{"compound": "Mg3V2O8", "space_group": "Cmce", "method": "r²SCAN0", "ΔEf [eV/atom]": -2.87}
{"compound": "Cd2MgTe3", "space_group": "#9", "system": "temperature: 300, mass of: Mg, mass: 112.4", "method": "Boltzmann equation in the hybrid HSE06, with Mg's mass set to 112.4", "four-phonon scattering fraction for heat-carrying phonons at room temperature (BTE, HSE06, one element's mass changed) [%]": 23.0, "MFP above which phonons carry half of the heat at room temperature (HSE06 Boltzmann transport, mass of one element altered) [nm]": 183.2, "a-axis phonon thermal conductivity κph at room temperature from HSE06 Boltzmann transport with one element's mass artificially changed [W/(m·K)]": 5.91, "lattice thermal conductivity along the b axis at room temperature from the Boltzmann transport equation in HSE06 with the atomic mass of one element changed [W/(m·K)]": 5.69, "c-axis κL at room temperature (HSE06, phonon BTE, one element's mass modified) [W/(m·K)]": 6.07}
{"compound": "Cu2ZnSiSe2S2", "space_group": "C2", "method": "HSE06", "V/N [Å^3/atom]": 19.8}
{"compound": "CaCrO7P2", "space_group": "#2", "method": "r²SCAN+U", "remark": "without scattering by spins", "κph,a (300 K, r2SCAN+U BTE) [W/(m·K)]": 2.33, "lattice thermal conductivity along the b axis at room temperature (BTE, r2SCAN+U) [W/(m·K)]": 3.16, "r²SCAN+U Boltzmann transport lattice thermal conductivity κ_lat along [001] at room temperature [W/(m·K)]": 1.72, "lattice thermal conductivity along the most conductive direction at room temperature (BTE, r2SCAN+U) [W/(m·K)]": 3.22, "average κL at room temperature without isotope scattering (r2SCAN+U, phonon BTE) [W/(m·K)]": 2.40}
{"compound": "Ni3Tl2S2", "space_group": "R-3m", "method": "r²SCAN+rVV10", "remark": "the magnetic order is undecided", "total magnetic moment per atom [μ_B/atom]": 0.06}
{"compound": "Nb3AuZn", "space_group": "P213", "system": "(111) surface", "method": "r²SCAN", "surface energy γ [J m-2]": 2.14}
{"compound": "Al3O7P", "space_group": "#160", "method": "HSE06", "calculated energy band gap [eV]": 7.42}
{"compound": "AsGeY2", "space_group": "#63", "method": "r²SCAN+rVV10", "hyperbolic bandwidth [eV]": 0.00, "chroma": 6, "CIE L*": 68, "a* (CIE 1976 L*a*b*)": -5, "yellowness (b*)": -4, "smallest eigenvalue of the plasma frequency tensor [eV]": 2.26}
{"compound": "Mg4NaSn2 (311)", "space_group": "#136", "method": "r²SCAN", "surface energy γ [J m-2]": 0.64}
{"compound": "Ce5Hf2O12 (001)", "space_group": "#12", "method": "r²SCAN", "surface energy γ [J m-2]": 1.07}
{"compound": "Y5Cd4Al", "space_group": "P4/mmm", "system": "(001) surface", "method": "r²SCAN", "surface energy γ [J m-2]": 1.24}
{"compound": "AgAsIn2S2 (101)", "space_group": "#9", "method": "r²SCAN", "surface energy γ [J m-2]": 0.43}
{"compound": "O6Pb2SbY", "space_group": "#225", "method": "r²SCAN, harmonic", "max. phonon frequency at q = 0 (r2SCAN, without NAC) [cm-1]": 806, "largest imaginary phonon frequency (r2SCAN, given as negative, 0 if none) [cm-1]": -175, "lowest zone-centre optical mode frequency calculated with r2SCAN (negative if imaginary) [cm-1]": -175, "upper limit of the r2SCAN phonon spectrum [cm-1]": 806, "lowest r2SCAN vibrational frequency among modes that double the unit cell (negative for an imaginary mode) [cm-1]": -167, "frequency of the octahedral rotation mode with the r²SCAN functional (negative means imaginary) [cm-1]": -175.1}
{"compound": "GaMg2Pd2 (111)", "space_group": "#15", "method": "r²SCAN", "surface energy γ [J m-2]": 1.13}
{"compound": "H6OsSr2", "space_group": "#225", "method": "HSE06", "calculated Eg (direct) [eV]": 3.73}
{"compound": "Se6Sn5", "space_group": "#12", "method": "r²SCAN+rVV10", "ΔEf [eV/atom]": -0.42}